Simulation summary

According to r²SCAN+rVV10, the reaction O-H* + PH2(tBu) → O-PH(tBu)* + H2 (PH2(tBu) = (tert-butyl)phosphine) on amorphous SiO2 with 4.1 OH/nm² (A = 1.45 nm² per cell) (remark: one patch of a glass that a learned potential made; the slab has a lower form) has a length of the new P-O bond in the product of 1.65 Å.